crystal & symmetry & functional & remark & heat of formation [eV per atom] \\
\hline
monoclinic Mn$_2$Fe$_2$PtNi$_3$ intermetallic & C2/m & SOGGA & doubtful: it includes the strain energy of another functional's geometry & -0.08 \\
monoclinic PdPtSi$_2$S$_6$ & Cm & r2SCAN+rVV10 & - & -0.69 \\
orthorhombic strontium calcium niobium oxide SrCaNb$_2$O$_6$ & Pmn2$_1$ & r2SCAN meta-GGA & - & -3.12 \\
rhombohedral CaAu$_4$In$_2$Sn intermetallic & R$\bar{3}$m & HSE06 hybrid DFT & - & -0.31 \\
AgAlTe2 & I-42d & PET-OMat-S (machine-learned potential) & - & -0.37 \\
hexagonal barium strontium iodide Ba$_2$SrI$_6$ & P$\bar{6}$2m & r2SCAN meta-GGA & - & -2.19 \\
cubic zinc carbide Zn$_4$C & Pm$\bar{3}$m & PET-OMAD-S (machine-learned potential) & - & 0.61 \\
orthorhombic Pt$_2$Ni$_3$IrAl$_6$ intermetallic & Amm2 & HSE06 hybrid DFT & doubtful: it includes the strain energy of another functional's geometry & -0.92 \\
CaFeC & P4/nmm & TPSS & doubtful: it includes the strain energy of another functional's geometry & -0.13 \\
orthorhombic SbTaO$_4$ & Cmc2$_1$ & r2SCAN+rVV10 & doubtful: it includes the strain energy of another functional's geometry & -2.43 \\
rhombohedral ScC$_3$O$_6$H$_3$ & R3m & DFT (PBEsol) & - & -1.40 \\
AcInOSe2 & P4/nmm & HSE06 hybrid DFT & - & -1.93 \\
monoclinic TiNi$_2$Al$_5$ intermetallic & P2/m & rMS-RPBEl & - & -0.26 \\
orthorhombic barium cobalt silver nitride Ba$_2$CoAgN$_2$ & Pmmm & r2SCAN meta-GGA & - & -0.42 \\
rhombohedral hafnium zirconium nitride Hf$_2$Zr$_2$N$_3$ & R3m & r2SCAN meta-GGA & - & -1.71 \\
tetragonal Nb$_3$Al$_4$ intermetallic & I4/mmm & PET-OMat-S (machine-learned potential) & - & -0.11 \\